We ran r2SCAN ΔSCF on r2SCAN+rVV10 geometries on a surface Ru atom (bonded to H and 9 Ru, and to C of the adsorbate; 0.1 Å above the adsorbate-free surface's top heavy atom) beside reacted MeCHO (split into C2H3O (on Ru) and H (on Ru)) on bare Ru(0001) (coverage 0.99 per nm²) (remark: other products may be lower) and found that its core-level Ru 3d5/2 binding energy (from the Fermi level, calibrated to one measured line) is 279.79 eV, its core-level Ru 3d5/2 binding-energy shift (relative to the substrate's own line) is -0.20 eV, its initial-state part of the Ru 3d5/2 shift (relative to the substrate's own line) is -0.25 eV and its final-state (screening) part of the Ru 3d5/2 shift (relative to the substrate's own line) is 0.05 eV.